{"formula": "IrPt", "sg": "Pm-3m", "xc": "PBEsol+SOC", "DOS within ~0.2 eV of E_F [states/eV per atom]": 1.640}
{"formula": "Sr2ZnSi3", "sg": "#8", "case": "on the lattice of Sr2ZnAl3", "xc": "HSE03", "remark": "doubtful: a control may not isolate what it is meant to, or may not be quite as described", "DOS within ~0.2 eV of E_F [states/eV per atom]": 0.362}
{"formula": "SrLa2Hg3", "sg": "#123", "case": "+4.5% shear strain between [100] and [001]", "xc": "DFT-HSE06", "DOS within ~0.2 eV of E_F [states/eV per atom]": 0.762, "E_strained − E_unstrained [meV per atom]": 4.088, "shear stress σ_s [GPa]": 1.015}
{"formula": "InGa3P2Sb2", "sg": "#6", "case": "-3% uniaxial strain along [100]", "xc": "DFT-PBEsol", "DOS within ~0.2 eV of E_F [states/eV per atom]": 0.068, "E_strained − E_unstrained [meV per atom]": 8.627, "uniaxial stress (tension positive) [GPa]": -3.627}
{"formula": "HfTiSi", "sg": "#129", "xc": "DFT (LDA)", "DOS within ~0.2 eV of E_F [states/eV per atom]": 0.781, "relative total energy (P-62m phase taken as zero) [meV per atom]": 13.74}
{"formula": "La2RhC", "sg": "#71", "xc": "mBEEF", "DOS within ~0.2 eV of E_F [states/eV per atom]": 0.769, "Fermi-surface average of v_F [10⁵ m/s]": 3.377}
{"formula": "La2PtPdP2", "sg": "#187", "xc": "DFT (LDA)", "DOS within ~0.2 eV of E_F [states/eV per atom]": 0.367}
{"formula": "Hf4PdCu", "sg": "#123", "xc": "vdW-DF-cx", "DOS within ~0.2 eV of E_F [states/eV per atom]": 0.572}
{"formula": "HfNbC2", "sg": "Pmmn", "xc": "DFT-PBEsol", "DOS within ~0.2 eV of E_F [states/eV per atom]": 0.307, "G_H [GPa]": 205.6, "modulus of elasticity (Hill average) [GPa]": 497.1, "Hill-averaged Poisson ratio": 0.209, "polycrystalline longitudinal sound velocity [km/s]": 7.262, "polycrystalline shear wave velocity [km/s]": 4.405}
{"formula": "PtAl4", "sg": "#166", "case": "on the lattice of NiAl4", "xc": "WC", "DOS within ~0.2 eV of E_F [states/eV per atom]": 0.353}
{"formula": "Ca2CuAuN", "sg": "#123", "xc": "BLYP", "DOS within ~0.2 eV of E_F [states/eV per atom]": 0.428}
{"formula": "Ti3C2N", "sg": "P-3m1", "case": "+2.4% uniaxial strain along [1-100], other dimensions held", "xc": "mBEEF", "DOS within ~0.2 eV of E_F [states/eV per atom]": 0.225}
{"formula": "NbRuCuAl", "sg": "#216", "xc": "DFT-r2SCAN", "DOS within ~0.2 eV of E_F [states/eV per atom]": 0.884, "Fermi-surface average of v_F [10⁵ m/s]": 2.675, "G_H [GPa]": 49.11, "modulus of elasticity (Hill average) [GPa]": 136.3, "C11 [GPa]": 230.1, "C12 [GPa]": 187.2}
{"formula": "Cd3PbSe4", "sg": "#47", "xc": "r²SCAN+SOC", "DOS within ~0.2 eV of E_F [states/eV per atom]": 0.096}
{"formula": "BaCaCu2P2", "sg": "P-3m1", "xc": "DFT (LDA)", "DOS within ~0.2 eV of E_F [states/eV per atom]": 0.203}
{"formula": "HfIr2Ga", "sg": "I4/mmm", "xc": "LAK", "DOS within ~0.2 eV of E_F [states/eV per atom]": 0.197, "Fermi-surface average of v_F [10⁵ m/s]": 9.749}
{"formula": "SrMgInAl2", "sg": "#44", "xc": "MS0", "DOS within ~0.2 eV of E_F [states/eV per atom]": 0.244}
{"formula": "LiAgAl2", "sg": "#123", "xc": "DFT-HSE06", "DOS within ~0.2 eV of E_F [states/eV per atom]": 0.268, "Fermi-surface average of v_F [10⁵ m/s]": 8.087}
{"formula": "MoPtAl2", "sg": "#123", "xc": "DFT (LDA)", "DOS within ~0.2 eV of E_F [states/eV per atom]": 0.643, "Fermi-surface average of v_F [10⁵ m/s]": 3.777, "Hill-averaged Poisson ratio": 0.346, "polycrystalline longitudinal sound velocity [km/s]": 5.437, "polycrystalline shear wave velocity [km/s]": 2.636, "Debye temperature from elastic constants [K]": 364.2}
{"formula": "VPd2Zn", "sg": "#123", "xc": "DFT-HSE06", "DOS within ~0.2 eV of E_F [states/eV per atom]": 0.387, "Fermi-surface average of v_F [10⁵ m/s]": 5.646, "G_H [GPa]": 80.90, "modulus of elasticity (Hill average) [GPa]": 211.0, "C11 [GPa]": 338.1, "C12 [GPa]": 73.51}
{"formula": "yuanjiangite (AuSn)", "xc": "DFT-PBEsol", "DOS within ~0.2 eV of E_F [states/eV per atom]": 0.321, "Fermi-surface average of v_F [10⁵ m/s]": 11.41, "isotropically averaged Drude plasma energy [eV]": 7.335, "ħω_p,ab [eV]": 7.557, "ħω_p,c [eV]": 6.869, "direction-averaged ρλ [10⁻¹⁶ Ω m²]": 11.00}
{"formula": "Y2TiIn2", "sg": "Immm", "case": "on the lattice of Y2ScIn2", "xc": "DFT-PBEsol", "DOS within ~0.2 eV of E_F [states/eV per atom]": 0.976, "spin polarization near the Fermi level [%]": 20.53, "maximum local spin moment [Bohr magnetons]": 1.147, "isotropically averaged Drude plasma energy [eV]": 2.104, "direction-averaged ρλ [10⁻¹⁶ Ω m²]": 29.64}
{"formula": "LiAl3", "sg": "#65", "xc": "r²SCAN+SOC", "DOS within ~0.2 eV of E_F [states/eV per atom]": 0.364, "Fermi-surface average of v_F [10⁵ m/s]": 11.31}
{"formula": "MnS2", "sg": "P-3m1", "xc": "LDA (VWN)", "DOS within ~0.2 eV of E_F [states/eV per atom]": 0.500, "Fermi-surface average of v_F [10⁵ m/s]": 2.017, "spin polarization near the Fermi level [%]": -16.74, "maximum local spin moment [Bohr magnetons]": 2.571, "measured": "MnS2 (Pa-3): ordered moment 5 μB (for Mn, 4.2 K)"}